{"compound": "amorphous mixed oxide of indium, gallium and zinc in the atomic proportions 5:1:3", "system": "O atom (of a hydroxyl; neighbours In at 2.18 Å (which has 6 O), Zn at 2.20 Å (6 O), In at 2.25 Å (6 O); H at 0.978 Å; 0.98 Å from the defect) at interstitial H (charge +1; as a hydroxyl; nearest metals In at 2.6 Å, Zn at 2.6 Å, In at 2.6 Å, In at 2.6 Å and In at 2.7 Å)", "method": "HSE06 ΔSCF on r2SCAN geometries", "remark": "a learned potential made the glass; without the cell's charged background, about 0.2 eV higher per unit of positive charge", "XPS chemical shift ΔEb of the O 1s level relative to its mean in the defect-free film [eV]": 1.52}
{"compound": "Al(111)/wz-Ga0.67Sc0.33N(0001)/Al(111) heterostructure under short-circuit conditions", "system": "8 cation planes thick, ordered alloy with zigzag chains of the rarer cation, fcc Al strained to fit the film, single domain, planes counted from the interface that the polarization points away from", "method": "r2SCAN+rVV10", "remark": "not checked against measurements; an electrode reconstructed; an interface reacted", "average Bader charge of the cations in cation plane 1 [e]": 0.38, "average Bader charge of the cations in cation plane 2 [e]": 1.68, "average Bader charge of the cations in cation plane 3 [e]": 1.70, "average Bader charge of the cations in cation plane 4 [e]": 1.69, "average Bader charge of the cations in cation plane 5 [e]": 1.70, "average Bader charge of the cations in cation plane 6 [e]": 1.70}
{"compound": "a 4-atom Ti cluster on bare cubic TaN(100), distorted", "system": "unreacted with the surface", "method": "r2SCAN+rVV10", "remark": "this method missed its lab check; rests on an intact structure that is metastable against reacting with the surface; the slab's magnetism may be an artefact; a soft, vacancy-free slab, unlike the real crystal", "energy of the heaped or upright form less the flat-lying form [eV]": 2.66}
{"compound": "4H-SiC (P63mc) with Sb on 1.56% of the C sites (7.6×10²⁰ cm⁻³)", "system": "periodic array of neutral dopants, site beside 4 Si (hexagonal), at the undoped r2SCAN lattice, site symmetry 3m, no spin-orbit coupling", "method": "HSE06 on r2SCAN geometries", "remark": "not checked against measurements; another form is close in energy, and other methods may prefer it; the valence band edge is ill-defined", "mean energy of the Sb p level in the valence band (above the valence band edge) [eV]": -0.18, "bottom of the Sb p level in the valence band (above the valence band edge) [eV]": -0.27, "top of the Sb p level in the valence band (above the valence band edge) [eV]": -0.09, "filling of the Sb p level in the valence band [%]": 100, "share on Sb of the Sb p level in the valence band [%]": 28}
{"compound": "rs-MgO (16-f.u. supercell, 1 Mg replaced with Be)", "system": "(111) film at +2% biaxial strain, space group Cm, pseudocubic axes a ≤ b ≤ c", "method": "DFT (PBEsol)", "remark": "not checked against measurements", "a [Å]": 4.243, "lattice constant b [Å]": 4.246, "cell length c [Å]": 4.246, "V/Z [Å3]": 19.11, "largest cell-angle deviation Δθ_max from 90° [degrees]": 1.2}
{"compound": "amorphous In-Ga-Zn oxide (In:Ga:Zn = 1:3:2)", "system": "O atom (bonded to 2 Ga and 1 Zn at 1.81 to 2.02 Å) (the lower in coupling of 2 such), defect-free, quenched sample 5", "method": "r2SCAN with semicore states", "remark": "such values missed their lab check; a learned potential made the glass", "¹⁷O quadrupole coupling constant (C_Q) [MHz]": 4.84}
{"compound": "Si(100)-(2×1), with one Cl on each dimer atom", "system": "etch step (*O)(*Si)(*SiCl)SiCl + Cl2(g) → (*O)(*Si)SiCl2 + *SiCl2 (Cl2 breaking the Si-Si dimer bond; O inserted in one of its back bonds), 1.18 nm² cell", "method": "transition-state theory on HSE06-D3(BJ)//r2SCAN+rVV10", "remark": "r2SCAN+rVV10 missed its lab check on barriers; a lower path may exist", "log10 of the forward rate per vacant site (s⁻¹) from the gas at a reactant partial pressure of 1 Torr and 25 °C": -7.7, "log10 of the forward rate per vacant site (s⁻¹) from the gas at a reactant partial pressure of 1 Torr and 250 °C": -3.4, "log10 of the forward rate per vacant site (s⁻¹) from the gas at a reactant partial pressure of 1 Torr and 600 °C": -0.9, "log10 of the rate constant in s⁻¹ for reaction from the adsorbed state at 25 °C": -1.0, "log10 of the rate constant in s⁻¹ for reaction from the adsorbed state at 250 °C": 4.5}
{"compound": "m-hafnia", "system": "Si_Hf-Sn_Hf complex, net charge 0 e", "method": "r2SCAN meta-GGA", "Bader effective charge of an individual O atom at a distance of 2.9 Å from the defect center [e]": -1.48, "Bader effective charge of an individual O atom at a distance of 3.0 Å from the defect center [e]": -1.30, "Bader effective charge of an individual Hf atom at a distance of 3.1 Å from the defect center [e]": 2.64, "Bader effective charge of an individual O atom at a distance of 3.3 Å from the defect center [e]": -1.29, "Bader effective charge of an individual O atom at a distance of 3.6 Å from the defect center [e]": -1.35, "Bader effective charge of an individual O atom at a distance of 3.7 Å from the defect center [e]": -1.28}